[PBE0-D3(BJ)/SMD//B3LYP-D4] H3O⁺-assisted hydrolysis of WO2(OH)–OWO2OH (a cluster mimicking WO3) at the W–O bond in water, hydrolysis in 1 M etchant with 2 extra explicit solvent waters (remark: this method missed its lab check; in ωB97M-V/SMD it lies below a neighboring minimum, so is no barrier from that side; includes the metal's uptake of water; the metal may hold too few waters; forms with a further bridge, which can be much lower, were left out): ΔG‡ (W–O cleavage, 25 °C, vs. separated reactants) = 31.6 kJ/mol
[DLPNO-CCSD(T)/CBS//B3LYP-D4 plus ωB97M-V/SMD solvation] wet-chemical step in which aqueous OH⁻ breaks the Si-Cl bond on post-halogen-etch silicon (modeled as the cluster Si(SiH3)3-Cl), no further explicit waters, etchant at 1 mol/L, direct path with no adduct (remark: this method missed its lab check; no saddle was found, so a constrained structure stands in for it; with so few waters the separated reactants lie too high, so the etchant seems too reactive): relative free energy of the TS (Si-O formation and Si-Cl cleavage, separated reactants = 0, 25 °C) = 23.3 kJ/mol